DFT results

| formula | symmetry | method | remark | result |
|---|---|---|---|---|
| BiCuSCl2 | Cmcm | r2SCAN meta-GGA | - | electron density of states mass 0.95 m_e; effective density of conduction states at 300 K 2.3e+19 per cm³; distance to the next conduction band 0.55 eV; hole mass 1.9 m_e; hole density of states mass 3.2 m_e; effective density of valence states at 300 K 1.4e+20 per cm³ |
| SrAl2As2O7 | R32 | r2SCAN meta-GGA | - | gap slope with pressure -18.6 meV/GPa; computed gap slope with log volume 1.31 eV; computed least direct gap slope with log volume 0.30 eV; hydrostatic bulk modulus 70.5 GPa |
| schreibersite (Fe2NiP) | - | r2SCAN meta-GGA | - | net magnetic moment 1.23 μB/atom |
| BaAuF6 | C2/m | r2SCAN meta-GGA | - | largest spin moment within a sphere 0.38 μB |
| CsAgCo2Cl8 | P1 | r2SCAN+U+rVV10 | - | largest spin moment within a sphere 2.80 μB |
| Sr2Au4AlSn3 | P-4m2 | r2SCAN meta-GGA | - | computed band gap 0.00 eV |
| LiHBrCl | Cm | r2SCAN+rVV10 | - | volume 21.8 Å³/atom |
| Mg3Pd20Si6 | Fm-3m | r2SCAN meta-GGA | - | mean Bader basin volume (Mg) 6.2 Å³; mean Bader basin volume (Pd) 18.2 Å³; mean Bader basin volume (Si) 9.4 Å³ |
| AuAs3Te4 | I4/mmm | r2SCAN+rVV10 | - | nearest neighbours (Au–Te) 2.89 Å; nearest neighbours (As–Te) 2.91 Å |
| PoCl | C2/m | r2SCAN+rVV10 | - | mean Bader basin volume (Po) 31.2 Å³; mean Bader basin volume (Cl) 29.9 Å³ |
| Sc3FeGe3 | C2/m | r2SCAN meta-GGA | - | electrons per atom (filled shells, Sc 3d) 1.9; band centre from the Fermi level (filled shells, Sc 3d) -1.77 eV; electrons per atom (filled shells, Fe 3d) 6.8; band centre from the Fermi level (filled shells, Fe 3d) -2.33 eV; electrons per atom (filled shells, Ge 4s) 1.4; band centre from the Fermi level (filled shells, Ge 4s) -9.00 eV |
| NaCaPuF6 | P3 | HSE06 hybrid DFT | - | computed band gap 3.61 eV |
| MoCu5 | P4/mmm | r2SCAN meta-GGA | - | width of hyperbolic range 0.00 eV; mean interband ε2 from 800 to 2500 nm 47 |
| Pd6ZnAl | Cmmm | r2SCAN meta-GGA | metallic, and in good metals electrons carry most of the heat | bulk over shear modulus 3.58; longitudinal sound speed 4.73 km/s; transverse sound speed 2.13 km/s; mean sound speed 2.41 km/s; Debye temperature 293 K; minimum lattice thermal conductivity 0.84 W/(m K) |
| Ca4FeN4 | Ibca | r2SCAN meta-GGA | - | density 3.43 g/cm³ |
| CaTi2O5 | C2 | r2SCAN with spin–orbit coupling | - | valence spin splitting 0.00 meV; conduction spin splitting 0.00 meV |
| Cr3N2 | I4/mmm | r2SCAN meta-GGA | - | electrons per atom (filled shells, Cr 3d) 4.6; band centre from the Fermi level (filled shells, Cr 3d) -2.63 eV; electrons per atom (filled shells, N 2p) 4.2; band centre from the Fermi level (filled shells, N 2p) -5.10 eV |
| Y4ZnSe2 | C2/m | r2SCAN+rVV10 | - | states at the Fermi level per eV per atom of its element (Y 4d) 0.88; states at the Fermi level per eV per atom of its element (Zn 3d) 0.015; states at the Fermi level per eV per atom of its element (Se 4p) 0.072 |
| Sc2RhGeSi | C2/m | r2SCAN meta-GGA | - | colour CIELAB (L*) 74; colour CIELAB (a*) 0.00; colour CIELAB (b*) 1; colour CIELAB (C*) 1 |
| Fr2RbF3 | Immm | r2SCAN meta-GGA | - | distance to the next valence band 0.00 eV |
| Sr2CaPd4Ga3 | P-4m2 | r2SCAN meta-GGA | - | electrons per atom (filled shells, Pd 4d) 9.4; band centre from the Fermi level (filled shells, Pd 4d) -3.21 eV; electrons per atom (filled shells, Ga 4s) 1.4; band centre from the Fermi level (filled shells, Ga 4s) -6.35 eV; electrons per atom (filled shells, Ga 4p) 2.4; band centre from the Fermi level (filled shells, Ga 4p) -2.37 eV |
| Zn2CrF6 | P21/c | r2SCAN+U | - | bulk over shear modulus 2.50; longitudinal sound speed 4.57 km/s; transverse sound speed 2.33 km/s; mean sound speed 2.62 km/s; Debye temperature 335 K; minimum lattice thermal conductivity 0.95 W/(m K) |
| RbLaMo2O8 | P4/nnc | r2SCAN meta-GGA | - | field gradient Vzz (Rb) 4.45 ×10²¹ V/m²; field gradient's asymmetry (Rb) 0.00; quadrupole coupling size (Rb) 14.4 MHz; highest NQR line (Rb) 7.18 MHz; field gradient Vzz (La) 7.58 ×10²¹ V/m²; field gradient's asymmetry (La) 0.00 |
| AcPuO4(OH)2 | P-1 | r2SCAN meta-GGA | - | mean electron effective mass 16.00 m_e |
| C10H16CaCuO10 | P-1 | HSE06 hybrid DFT | - | computed band gap 4.18 eV |
| Nb4Ru5Pt | C2/m | r2SCAN meta-GGA | - | bulk modulus 256 GPa |
| Ba12Ag2Au5 | C2/m | r2SCAN meta-GGA | - | field gradient Vzz (Ag) -9.16 ×10²¹ V/m²; field gradient's asymmetry (Ag) 0.18 |
| CuF2 | Pbca | r2SCAN shifted to the HSE06 gap | - | onset of direct absorption at 1 per μm 5.02 eV; computed onset above band gap 0.06 eV; onset of direct absorption at 10 per μm 5.06 eV; direct absorption at 589 nm 0.00 per μm; efficiency of an ideal solar cell 0.5 μm thick by direct absorption 0.0 % |
| W2NiPt8 | C2/m | r2SCAN meta-GGA | - | formation energy -0.20 eV/atom |
| PrRe2 | P63/mmc | r2SCAN meta-GGA | - | interband ε2 (3 eV) 19; interband ε2 (5 eV) 11 |
| rhombohedral GdOF | - | r2SCAN meta-GGA | - | electron density of states mass 15 m_e; effective density of conduction states at 300 K 1.4e+21 per cm³; distance to the next conduction band of its spin 0.15 eV; hole mass 3.2 m_e; hole density of states mass 9.0 m_e; effective density of valence states at 300 K 6.8e+20 per cm³ |
| Ag3Au7Sn2 | P2/m | r2SCAN meta-GGA | - | mean Bader basin volume (Ag) 17.0 Å³; mean Bader basin volume (Au) 20.9 Å³; mean Bader basin volume (Sn) 20.3 Å³ |